Crystal, Case, Functional, Remark, Nuclear quadrupole interaction constant C_Q(¹¹⁵In) [MHz]
amorphous In-Ga-Zn-O (In:Ga:Zn = 10:1:1), "In atom (bonded to 4 O; to 5 O without the defect; 2.66 Å from the defect) at an O vacancy holding one H (charge -1; as H on metal; the missing O was bonded to 2 In and 1 Ga; nearest metals Ga at 2.0 Å, In at 2.7 Å, In at 3.0 Å, In at 3.1 Å and In at 3.4 Å)", LAK on r2SCAN geometries, "such values missed their lab check, which had only other elements; a learned potential made the glass; it may ionize in a larger cell; metals trap two of the electrons, and in HSE06 such forms are almost never as stable as charge +1; includes a lasting rearrangement of the glass; the sign means little, as η is near 1", -203